Calculated properties

formula  space group  case  theory  ground-state q$_{Bader}$(Ca) [e]
alpha-Al2O3  R-3c  Ca on Al's site next to F on O's site, charge 0, atom: Ca with 5 O at 2.06 to 2.28 Å and 1 F at 2.09 Å, part of the defect  r²SCAN  1.51